Q: What does HSE06-D3(BJ)//r2SCAN+rVV10 with a CCSD(T) cluster correction give for the etch step (*O)3Si(OCH3) + HF(g) + H2O(g) → (*O)2SiF(OCH3) + *OH + H2O(g) (HF breaking the Si-O back bond, with H2O as the proton's relay) on hydroxylated α-cristobalite SiO₂(101) (4.9 OH/nm², single silanols) (cell area 1.63 nm²) (remark: r2SCAN+rVV10 missed its lab check on barriers)?
A: The activation energy Ea with respect to the adsorbed reactant state is 1.29 eV and the barrier height relative to the separated reactants is 0.03 eV.